According to PBE+D3, Ca2F3Cl in R3m (external pressure of 2 GPa) has a calculated minimum direct band gap of 6.135 eV.